low-density amorphous InGaZnO4 (5.53 g/cm³), In atom (neighbours O at 2.04, 2.06, 2.18, 2.29 and 2.56 Å; nearest metal Zn at 3.03 Å; 2.84 Å from the defect) at an O vacancy holding one H (charge 0; as H on metal; the missing O was bonded to 3 In and 1 Ga; nearest metals Ga at 1.9 Å, In at 2.3 Å, In at 2.5 Å, In at 2.8 Å and In at 2.9 Å)
functional: DFT-r2SCAN
remark: a learned potential made the glass; this form is never the stable one in HSE06
net s spin on the atom (in its PAW sphere): 0.002 electrons
net p spin on the atom (in its PAW sphere): 0.004 electrons
net d spin on the atom (in its PAW sphere): 0.005 electrons